ωB97M-V/SMD//B3LYP-D4 with 12 explicit outer waters predicts that the aqueous half-reaction [RuOF3(OH)(H2O)] + 2 e⁻ ⇌ [RuF3(OH)3]²⁻ (remark: the method's mean absolute error on like measurements is 0.19 V; a closed shell was kept, though an open one is lower) has an E⁰ vs. standard hydrogen electrode of 1.66 V.
r2SCAN-D4/SMD//B3LYP-D4 with 12 explicit outer waters predicts that the aqueous half-reaction [NiCl2(H2O)4]⁺ + e⁻ ⇌ [NiCl2(H2O)4] (remark: the method's mean absolute error on like measurements is 0.30 V) has an E⁰ vs. standard hydrogen electrode of 1.72 V.
r2SCAN-D4/SMD//B3LYP-D4 with 12 explicit outer waters predicts that the aqueous half-reaction [Fe(OH)3(H2O)3] + e⁻ ⇌ [Fe(OH)3(H2O)]⁻ + 2 H2O (remark: the method's mean absolute error on like measurements is 0.30 V) has an E⁰ vs. standard hydrogen electrode of -0.62 V.
PBE0-D3(BJ)/SMD//B3LYP-D4 with no outer waters predicts that the aqueous half-reaction [Cu(OH)(H2O)5]²⁺ + H⁺ + e⁻ ⇌ [Cu(H2O)6]²⁺ (remark: the same calculation in ωB97M-V/SMD missed its lab check; the method's mean absolute error on like measurements is 0.38 V; a ligand is largely a radical, so the oxidation state is only formal) has an E⁰ vs. standard hydrogen electrode of 2.77 V.
ωB97M-V/SMD//B3LYP-D4 with 12 explicit outer waters gives the aqueous half-reaction [Ru(HO2)2(H2O)4]²⁺ + e⁻ ⇌ [Ru(HO2)2(H2O)4]⁺ (ligand, in any protonation state: peroxide) (remark: the method's mean absolute error on like measurements is 0.19 V) an E⁰ vs. standard hydrogen electrode of 1.38 V.
r2SCAN-D4/SMD//B3LYP-D4 with no outer waters predicts that the aqueous half-reaction [Pd(OH)2(H2O)4]²⁺ + 2 H⁺ + 2 e⁻ ⇌ [Pd(H2O)4]²⁺ + 2 H2O (remark: the same calculation in ωB97M-V/SMD missed its lab check; the method's mean absolute error on like measurements is 0.26 V) has an E⁰ vs. standard hydrogen electrode of 1.33 V.
PBE0-D3(BJ)/SMD//B3LYP-D4 with 12 explicit outer waters gives the aqueous half-reaction [Ce(OH)4(H2O)2] + H⁺ + e⁻ ⇌ [Ce(OH)3(H2O)3] (remark: the method's mean absolute error on like measurements is 0.19 V) an E⁰ vs. standard hydrogen electrode of 1.54 V.
r2SCAN-D4/SMD//B3LYP-D4 with 12 explicit outer waters gives the aqueous half-reaction [MoF3(OH)2(H2O)]⁻ + H⁺ + e⁻ ⇌ [MoF3(OH)(H2O)2]⁻ (remark: the method's mean absolute error on like measurements is 0.30 V) an E⁰ vs. standard hydrogen electrode of -0.05 V.
PBE0-D3(BJ)/SMD//B3LYP-D4 with 12 explicit outer waters predicts that the aqueous half-reaction [Cu(C4H5NO4)(H2O)3] + e⁻ ⇌ [Cu(C4H5NO4)(H2O)]⁻ + 2 H2O (ligand, in any protonation state: iminodiacetate) (remark: the method's mean absolute error on like measurements is 0.19 V) has an E⁰ vs. standard hydrogen electrode of -0.27 V.
PBE0-D3(BJ)/SMD//B3LYP-D4 with no outer waters gives the aqueous half-reaction [Ir(OH)4(H2O)2] + H⁺ + e⁻ ⇌ [Ir(OH)3(H2O)3] (remark: the same calculation in ωB97M-V/SMD missed its lab check; the method's mean absolute error on like measurements is 0.38 V) an E⁰ vs. standard hydrogen electrode of 0.51 V.
ωB97M-V/SMD//B3LYP-D4 with no outer waters and a literature proton hydration energy predicts that the aqueous half-reaction [Ru(H2PO4)(H2O)5]²⁺ + e⁻ ⇌ [Ru(H2PO4)(H2O)5]⁺ (ligand, in any protonation state: phosphate) (remark: this method missed its lab check; the method's mean absolute error on like measurements is 0.49 V) has an E⁰ vs. standard hydrogen electrode of 0.77 V.
ωB97M-V/SMD//B3LYP-D4 with 12 explicit outer waters predicts that the aqueous half-reaction [Ru(NH2OH)(H2O)5]³⁺ + e⁻ ⇌ [Ru(NH2OH)(H2O)5]²⁺ (ligand, in any protonation state: hydroxylamine) (remark: the method's mean absolute error on like measurements is 0.19 V) has an E⁰ vs. standard hydrogen electrode of 0.43 V.
LC-ωPBE-D3(BJ)/SMD//B3LYP-D4 with no outer waters and a literature proton hydration energy gives the aqueous half-reaction [Ce(C2O4)(H2O)6]²⁺ + e⁻ ⇌ [Ce(C2O4)(H2O)6]⁺ (ligand, in any protonation state: oxalate) (remark: the same calculation in ωB97M-V/SMD missed its lab check; the method's mean absolute error on like measurements is 0.44 V) an E⁰ vs. standard hydrogen electrode of 2.47 V.
r2SCAN-D4/SMD//B3LYP-D4 with no outer waters and a literature proton hydration energy predicts that the aqueous half-reaction [Ir(NH3)6]⁴⁺ + e⁻ ⇌ [Ir(NH3)6]³⁺ (remark: the same calculation in ωB97M-V/SMD missed its lab check; the method's mean absolute error on like measurements is 0.26 V) has an E⁰ vs. standard hydrogen electrode of 2.66 V.
DLPNO-CCSD(T)/CBS//B3LYP-D4 plus ωB97M-V/SMD solvation with no outer waters and a literature proton hydration energy predicts that the aqueous half-reaction [Au(H2O)4]³⁺ + 2 e⁻ ⇌ [Au(H2O)2]⁺ + 2 H2O (remark: the same calculation in ωB97M-V/SMD missed its lab check; the method's mean absolute error on like measurements is 0.29 V) has an E⁰ vs. standard hydrogen electrode of 2.38 V.
ωB97M-V/SMD//B3LYP-D4 with no outer waters and a literature proton hydration energy gives the aqueous half-reaction [VCl2(H2O)4]⁺ + e⁻ ⇌ [VCl2(H2O)4] (remark: this method missed its lab check; the method's mean absolute error on like measurements is 0.49 V) an E⁰ vs. standard hydrogen electrode of 0.33 V.
r2SCAN-D4/SMD//B3LYP-D4 with 12 explicit outer waters predicts that the aqueous half-reaction [Mn(OH)(H2O)5]²⁺ + H⁺ + e⁻ ⇌ [Mn(H2O)6]²⁺ (remark: the method's mean absolute error on like measurements is 0.30 V; a structure keeps a stray imaginary mode) has an E⁰ vs. standard hydrogen electrode of 0.76 V.
r2SCAN-D4/SMD//B3LYP-D4 with no outer waters gives the aqueous half-reaction [RuO4]⁻ + H2O + H⁺ + e⁻ ⇌ [RuO3(OH)(H2O)]⁻ (remark: the same calculation in ωB97M-V/SMD missed its lab check; the method's mean absolute error on like measurements is 0.26 V) an E⁰ vs. standard hydrogen electrode of 0.63 V.
ωB97M-V/SMD//B3LYP-D4 with 12 explicit outer waters predicts that the aqueous half-reaction [TiO(OH)3]⁻ + 2 H2O + H⁺ + e⁻ ⇌ [Ti(OH)4(H2O)2]⁻ (remark: the method's mean absolute error on like measurements is 0.19 V) has an E⁰ vs. standard hydrogen electrode of -0.32 V.
DLPNO-CCSD(T)/CBS//B3LYP-D4 plus ωB97M-V/SMD solvation with no outer waters predicts that the reduction [Pt(OH)₅(H₂O)]⁻ + 2 H⁺ + 2 e⁻ → [Pt(OH)₃(H₂O)]⁻ + 2 H₂O in aqueous solution (remark: the same calculation in ωB97M-V/SMD missed its lab check; the method's mean absolute error on like measurements is 0.29 V) has an E⁰ vs. standard hydrogen electrode of 0.91 V.
ωB97M-V/C-PCM//B3LYP-D4 with no outer waters gives the aqueous half-reaction [CrO2F3(OH)]²⁻ + 3 H⁺ + 3 e⁻ ⇌ [CrF3(OH)2(H2O)]²⁻ (remark: the same calculation in ωB97M-V/SMD missed its lab check) an E⁰ vs. standard hydrogen electrode of 1.75 V.
r2SCAN-D4/SMD//B3LYP-D4 with no outer waters and a literature proton hydration energy gives the aqueous half-reaction [VO(OH)3] + H2O + e⁻ ⇌ [VO(OH)3(H2O)]⁻ (remark: the same calculation in ωB97M-V/SMD missed its lab check; the method's mean absolute error on like measurements is 0.26 V) an E⁰ vs. standard hydrogen electrode of -0.53 V.
PBE0-D3(BJ)/SMD//B3LYP-D4 with no outer waters predicts that the aqueous half-reaction [MoOF3(OH)2]²⁻ + H⁺ + e⁻ ⇌ [MoF3(OH)3]²⁻ (remark: the same calculation in ωB97M-V/SMD missed its lab check; the method's mean absolute error on like measurements is 0.38 V; a species may have a lower form) has an E⁰ vs. standard hydrogen electrode of -0.40 V.
PBE0-D3(BJ)/SMD//B3LYP-D4 with no outer waters predicts that the aqueous half-reaction [MoO(H2O)5]²⁺ + H⁺ + e⁻ ⇌ [Mo(OH)(H2O)5]²⁺ (remark: the same calculation in ωB97M-V/SMD missed its lab check; the method's mean absolute error on like measurements is 0.38 V) has an E⁰ vs. standard hydrogen electrode of 0.11 V.
PBE0-D3(BJ)/SMD//B3LYP-D4 with no outer waters predicts that the aqueous half-reaction [WO(OH)3(H2O)2] + H⁺ + e⁻ ⇌ [W(OH)4(H2O)2] (remark: the same calculation in ωB97M-V/SMD missed its lab check; the method's mean absolute error on like measurements is 0.38 V) has an E⁰ vs. standard hydrogen electrode of -0.91 V.
PBE0-D3(BJ)/SMD//B3LYP-D4 with 12 explicit outer waters gives the aqueous half-reaction [VCl(H2O)5]²⁺ + e⁻ ⇌ [VCl(H2O)5]⁺ (remark: the method's mean absolute error on like measurements is 0.19 V) an E⁰ vs. standard hydrogen electrode of -0.11 V.
ωB97M-V/C-PCM//B3LYP-D4 with no outer waters and a literature proton hydration energy gives the aqueous half-reaction [VO2Cl2]⁻ + H2O + e⁻ ⇌ [VOCl2(OH)2]²⁻ (remark: the same calculation in ωB97M-V/SMD missed its lab check) an E⁰ vs. standard hydrogen electrode of 0.39 V.
r2SCAN-D4/SMD//B3LYP-D4 with no outer waters and a literature proton hydration energy gives the aqueous half-reaction [Co(HO2)(H2O)5]²⁺ + e⁻ ⇌ [Co(HO2)(H2O)5]⁺ (ligand, in any protonation state: peroxide) (remark: the same calculation in ωB97M-V/SMD missed its lab check; the method's mean absolute error on like measurements is 0.26 V; a ligand is largely a radical, so the oxidation state is only formal) an E⁰ vs. standard hydrogen electrode of 0.97 V.
PBE0-D3(BJ)/SMD//B3LYP-D4 with no outer waters and a literature proton hydration energy gives the aqueous half-reaction [SnF2(OH)2(H2O)2] + 2 e⁻ ⇌ [SnF2(OH)2]²⁻ + 2 H2O (remark: the same calculation in ωB97M-V/SMD missed its lab check; the method's mean absolute error on like measurements is 0.38 V) an E⁰ vs. standard hydrogen electrode of -0.44 V.
PBE0-D3(BJ)/SMD//B3LYP-D4 with 12 explicit outer waters predicts that the aqueous half-reaction [Pd(OH)2(H2O)4]²⁺ + 2 e⁻ ⇌ [Pd(OH)2(H2O)2] + 2 H2O (remark: the method's mean absolute error on like measurements is 0.19 V; a structure keeps a stray imaginary mode) has an E⁰ vs. standard hydrogen electrode of 1.48 V.
r2SCAN-D4/SMD//B3LYP-D4 with no outer waters and a literature proton hydration energy predicts that the aqueous half-reaction [Cu(OH)2(H2O)3] + e⁻ ⇌ [Cu(OH)2]⁻ + 3 H2O (remark: the same calculation in ωB97M-V/SMD missed its lab check; the method's mean absolute error on like measurements is 0.26 V) has an E⁰ vs. standard hydrogen electrode of 0.17 V.
LC-ωPBE-D3(BJ)/SMD//B3LYP-D4 with no outer waters and a literature proton hydration energy gives the aqueous half-reaction [CeF4(H2O)4] + e⁻ ⇌ [CeF4(H2O)2]⁻ + 2 H2O (remark: the same calculation in ωB97M-V/SMD missed its lab check; the method's mean absolute error on like measurements is 0.44 V) an E⁰ vs. standard hydrogen electrode of 1.08 V.